Simulation summary

| formula | space group | system | functional | remark | result |
|---|---|---|---|---|---|
| solid Pd(C11H21N2)(allyl) (C11H21N2 has SMILES CC(=CC(C)=NC(C)C)[N-]C(C)C) | - | molecular crystal, space group P21/c, 4 formula units per primitive cell | rev-vdW-DF2 | - | mass per unit volume 1.505 g cm⁻³; unique-axis length 17.111 Å |
| diffusion of the pair of substitutional S and a vacancy on Rh sites along the Σ5 (310)[001] symmetric tilt grain boundary in CsCl-type RhAl | - | - | DFT (PBEsol) | not checked against measurements | segregation energy relative to the same defect in bulk RhAl (negative = favourable) -2.38 eV |
| a free-standing (211) film of 5 cation layers cut from antipolar orthorhombic (Pbca) ZrO2 | - | indexed on a 10.1 × 5.3 × 5.1 Å cell, with 4 × (O replaced by 2 F) on each face per 91 Å² cell | r2SCAN+rVV10 | not checked against measurements | ECN of cation layer 1 from each surface, averaged over the two sides 6.3; ECN of cation layer 2 from each surface, averaged over the two sides 6.8; ECN of cation layer 3 from each surface, averaged over the two sides 6.8 |
| unsupported monolayer graphene | - | one impact of a neutral 15 eV Ar atom, incident along the normal, aimed at a point 0.1 Å from the highest C atom, on a line that passes 0.10 Å from C at the top and 1.36 Å from C at the top, slab at 0 K, depths below the host's highest atom, negative above it | r2SCAN molecular dynamics | one trajectory, not a mean | instantaneous projectile kinetic energy (t = 1.3 fs) 15.03 eV; instantaneous projectile kinetic energy (t = 8.9 fs) 14.82 eV; instantaneous projectile kinetic energy (t = 16.8 fs) 12.90 eV; instantaneous projectile kinetic energy (t = 28.6 fs) 3.23 eV; instantaneous projectile kinetic energy (t = 70.2 fs) 0.85 eV; instantaneous projectile kinetic energy (t = 98.8 fs) 0.96 eV |
| BAs (F-43m) with Be on 1.56% of the B sites (5.7×10²⁰ cm⁻³) | - | periodic array of neutral dopants, at the undoped r2SCAN lattice, no spin-orbit coupling | HSE06 on r2SCAN geometries | this method missed its lab check | theoretical Eg(doped) − Eg(undoped), taken between host-like band edges -0.068 eV |
| reactant complex of the gas-phase abstraction Ni(acac)2 + NH2 → Ni(CH3C(O)CHC(CH2)O)(acac) + NH3 | - | quartet; acac: acetylacetonate | PBE0-D3(BJ)//ωB97X-D3(BJ) | not checked against measurements; a ground state's spin is unsure | enthalpy relative to the separated reactants at 298 K -66.6 kJ mol⁻¹ |
| amorphous mixed oxide of indium, gallium and zinc in the atomic proportions 2:3:1 | - | Zn atom (with a share of the trapped electrons; neighbours O at 1.89, 1.95 and 2.11 Å; nearest metal Ga at 2.45 Å; 1.95 Å from the defect) at an O vacancy (charge 0; the missing O was bonded to 1 In, 1 Ga and 2 Zn; nearest metals Ga at 1.3 Å, Zn at 1.8 Å, Zn at 1.9 Å, In at 2.4 Å and In at 3.3 Å) | r2SCAN ΔSCF | not checked against measurements; a learned potential made the glass | Zn 2p XPS binding energy shift vs. the mean over Zn atoms in the defect-free film 0.04 eV |
| diamond cubic Si | Fd-3m | Bi on Si's site next to Bi on Si's site, net spin 1 μB at charge +1 and 0 μB at charge 0 | HISS | one charge is never the lowest (negative U); it has rearranged away from the named sites; the pair isn't bound at some charges; such values missed their lab check | vertical optical ionization energy, electron to the conduction band, initial charge state 0 0.74 eV; vertical photoluminescence energy for hole capture at charge 0 0.67 eV |
| (NH₂ + H)/GaN(101̄0) at full coverage (one NH₂ atop each surface Ga, one H atop each surface N) | - | band of the antisymmetric Ga-N stretch of NH bonded to three Ga (mixed with the Ga-N stretch of NH2 bonded to Ga; 11 modes per cell), 1.0 nm² cell | rev-vdW-DF2 | - | average length of the bonds undergoing the stretching vibration 1.954 Å |
| β-Si3N4 | P63/m | P on Si's site next to P on Si's site, net spin 0 μB at charge +2 and 1 μB at charge +1 | HISS | one charge is never the lowest (negative U); the pair isn't bound at some charges; such barriers missed their lab check, and real ones can be far lower | classical barrier to hole trapping by the defect in charge state +1, from configuration-coordinate curves 0.50 eV; Marcus barrier height for hole trapping at the defect with charge +1 0.70 eV |
| luzonite Ga₃AlAs₄ | - | molybdenum-on-aluminum substitution, an ordered alloy | DD-RSH-CAM | - | spectral width of the emission at T = 300 K (e⁻ capture, initial q = +1) 0.25 eV |
| a shorted capacitor of polar (Pca21) Hf0.5Zr0.5O2 (111) between Pt(111) electrodes | - | 6 cation planes thick, ordered alloy, fcc Pt strained to fit the film, abrupt single-domain model, polarization counted from cubic fluorite, with 1/2 N added for each outermost cation at its top interface, polarized away from the top interface | TASK on r2SCAN+rVV10 geometries | not checked against measurements; an electrode reconstructed; an electrode reconstructed in the reference capacitor | change in electron barrier height at the top interface relative to the stoichiometric interface 0.51 eV |
| the gas-phase oxidative addition Ni(CO)3 + Cl2 → NiCl2(CO)3 | - | - | CCSD(T)//ωB97X-D3(BJ) | the same calculation in ωB97M-V missed its lab check on transition metals' reaction enthalpies | ΔH of reaction at 298 K -150.8 kJ mol⁻¹ |
| low-density amorphous InGaZnO₄ (5.24 g/cm³) | - | O atom (neighbours Ga at 1.83 Å (which has 4 O), In at 2.15 Å (5 O), In at 2.18 Å (5 O)), defect-free, quenched sample 5, 1 eV broadening, energy scale calibrated to ZnO's measured peak | LAK with a full core hole on r2SCAN geometries | not checked against measurements; a learned potential made the glass | cross section at the 1st of 2 maxima in the O K-edge NEXAFS spectrum 1.19 Mb; O K-edge absorption cross section at the 2nd of 2 peaks 0.60 Mb |
| cubic La2O3 | Ia-3 | B on O's site | r2SCAN with HSE06 band edges | an unsure finite-size correction | ZPL (e⁻ capture at q = +5) 2.47 eV; relaxation energy E_rel (electron capture, initial charge +5) 0.78 eV; mean energy of the phonons coupled to electron capture by a center of charge +5 46 meV; Huang–Rhys factor S (lower bound, electron capture, q = +5) 17.1; classical nonradiative multiphonon (NMP) barrier for electron capture in charge state +5 0.92 eV; spectral width of the emission at T = 300 K (e⁻ capture, initial q = +5) 0.53 eV |
| AlN | - | chromium-on-aluminum substitution, charge -1, spin 2, about C3v symmetry, nucleus: Al with 4 N at 1.85 to 1.91 Å, 3.08 Å from the atom with the most spin, mean of 3 alike | r2SCAN on HSE06 geometries | - | ²⁷Al quadrupolar coupling constant -1.89 MHz; atomic spin population (Voronoi partitioning) 0.004 electrons |
| NH₃-assisted Si(NH₂)(OH)₂-NH₂ + H2O reaction (aqueous Si–N cleavage, silicon nitride cluster model) | - | 3 further explicit waters, etchant at 1 mol/L, associative path | B3LYP-D4/C-PCM | this method missed its lab check; ωB97M-V's Si-N barriers are far below those from measured etch rates | free-energy increase ΔG at 25 °C between the two states identified by ωB97M-V as setting the barrier 51.9 kJ mol⁻¹ |
| gas-phase ligand-exchange reaction GaH₂F + SiH₄ → GaH₃ + SiH₃F | - | - | ωB97X-D3(BJ) | - | internuclear separation of the reacting Ga–F bond in the first reactant 1.76 Å; first-reactant Mayer bond order for the Ga–F bond that undergoes reaction 0.95; Ga partial charge in the first reactant (Hirshfeld scheme) 0.54 e; length of the reacting Si–H bond in the second reactant 1.48 Å; Mayer bond order in reactant 2 of the Si–H bond involved in the reaction 0.96; Hirshfeld partial charge on the Si atom of the second reactant 0.29 e |
| MgO | - | cobalt-on-magnesium substitution, charge +2, spin 1/2, about D3d symmetry, nucleus: O with 6 Mg at 2.09 to 2.12 Å, 3.62 Å from the atom with the most spin, mean of 6 alike | r2SCAN on HSE06 geometries | - | nuclear quadrupole coupling constant of ¹⁷O -0.05 MHz; atomic spin population (Voronoi partitioning) 0.002 electrons |
| elementary step CH₃CH(CH₃)OH* → CH₃CH(CH₃)O* + H* on the Ir(111) surface precovered by 2.5 Me-amd nm⁻² | - | 1.61 nm² cell, Me-amd: N,N'-dimethylacetamidinate | harmonic transition-state theory on rev-vdW-DF2 | this method missed its lab check on clean surfaces' barriers; any barrier to entering the layer is left out; may be too fast, as any rise to the separated fragments isn't counted | log10(sr) at 300 °C, with sr the reactive sticking coefficient without blocking by the layer -2.8 |
| vacancy-compensated Li-substituted B1-Zn₀.₆₇Mg₀.₃₃O (dopant cation fraction 8.33%, 4.17% of O sites empty) | - | stress-free, one quasi-random Zn28Mg16Li4O46 cell | DFT (PBEsol) | the same calculation in r2SCAN+rVV10 missed its lab check | energy referenced to the wurtzite polymorph 15.0 meV per formula unit |
| amorphous InZnO_x (In/Zn = 1/5) | - | O atom (bonded to 1 In and 3 Zn; 3.43 Å from the defect) at an O vacancy with one H 2.2 Å away (charge -1; as H on metal; the missing O was bonded to 4 Zn; the metals nearest to the vacant site are Zn at 1.6 Å, Zn at 1.6 Å, Zn at 1.9 Å, Zn at 2.3 Å and Zn at 3.4 Å) | r2SCAN meta-GGA | such values missed their lab check; a learned potential made the glass; it may ionize in a larger cell; metals trap two of the electrons, and in HSE06 such forms are almost never as stable as charge +1 | nuclear quadrupole coupling constant C_Q of ¹⁷O 1.68 MHz; electric field gradient asymmetry parameter 0.74 |
| near-interface oxygen vacancy in a-Al₂O₃/a-InGaZnO₄ | - | 0.4 Å into the amorphous Al2O3 from interface 2 | HISS | one site in one model; one charge is only metastable; the defect moves or rebonds away from this site; includes a wider rearrangement of the stack; an unsure charge correction; a lower structure may be missing; the same calculation in HSE06 missed its lab check | Fermi level above the amorphous InGaZnO₄ VBM at which charge states +2 and 0 have equal formation energy 4.44 eV |
| bare Mo(110) surface | - | N atom (bonded to 2 C and W, and to Mo of the surface) of intact adsorbed W(NtBu)2(NMe2)2, coverage 0.65 per nm² | r2SCAN on r2SCAN+rVV10 geometries | partly dissociated, with a bond stretched by over 18%; at best metastable, as a reacted form is lower | initial-state Bader charge of N (no core hole) -1.23 e; Bader atomic charge q(N) in the core-hole final state, hole charge counted -1.19 e; increase in the adsorbate's Bader electron population with the core hole (an overestimate of the charge transfer) 0.66 |